DFT results

At the WC level, tetragonal Nb$_{6}$WPt in No. 139 shows a density of states within about 0.4 eV of the Fermi level of 0.809 states/eV per atom.

According to HSE06, tin substituting for germanium (Sn$_\text{Ge}$) (site 1 of 2) in monoclinic IrPd$_{3}$Ge$_{2}$Si$_{2}$ in No. 6 (on 1 of 8 sublattice sites) has a density of states within about 0.4 eV of the Fermi level of 0.196 states/eV per atom.

At the PBEsol level, a neutral Mo vacancy in CaMo2Ge2C in P4/mmm (24-atom cell) shows a density of states within about 0.4 eV of the Fermi level of 0.541 states/eV per atom.

According to PBEsol, indium substituting for hafnium (In$_\text{Hf}$) in hexagonal Hf$_{2}$S in No. 194 (on 1 of 16 sublattice sites) has a density of states within about 0.4 eV of the Fermi level of 0.413 states/eV per atom.

According to HSE06, neutral interstitial nitrogen (N$_\text{i}$) in orthorhombic Pd$_{3}$Ag in No. 65 (32-atom host supercell) has a density of states within about 0.4 eV of the Fermi level of 0.624 states/eV per atom.

At the PBEsol level, tetragonal Mn$_{4}$Fe$_{2}$Pd$_{2}$CoNi$_{3}$ in No. 107 shows a density of states within about 0.4 eV of the Fermi level of 0.798 states/eV per atom, a spin polarisation near the Fermi level of -30.54 %, a largest spin moment on one atom of 3.610 μB and an energy of mixing from Mn2FePdNi2 and Mn2FePdCo2 in the P4mm structure of -6.062 meV/atom.

At the PBEsol level, a neutral Cr vacancy (12-fold site) in MoCr2 in P63/mmc (36-atom cell) shows a density of states within about 0.4 eV of the Fermi level of 1.329 states/eV per atom.

At the PBEsol level, neutral interstitial nitrogen (N$_\text{i}$) in trigonal LaAl$_{2}$Si$_{2}$ in No. 164 (45-atom host supercell) shows a density of states within about 0.4 eV of the Fermi level of 0.330 states/eV per atom.